Simulation summary

According to DFT-r2SCAN, interstitial B in TiSi2 (Fddd) (most stable site, B next to 4 Si and 2 Ti) has a minimum B-Si distance of 2.00 Å, a minimum B-Ti distance of 2.49 Å and a d(B–nearest ideal Si site) of 1.67 Å.